Simulation summary

With optB88-vdW, we obtain for Si5C in I-4m2, tetragonal (uniaxial ε_[001] = +2%, ε⊥ = 0) a density of states within about 0.2 eV of the Fermi level of 0.025 states/eV per atom, an energy relative to the unstrained cell of 4.168 meV/atom and a uniaxial stress, positive in tension of 3.989 GPa.
Calculations on a sheet of TiVP2S6 (isotropic in-plane strain of -1.6%) with DFT-PBE (remark: doubtful) yield a density of states within about 0.2 eV of the Fermi level of 0.328 states/eV per atom, a spin polarisation near the Fermi level of -99.81 % and a largest spin moment on one atom of 1.680 μB.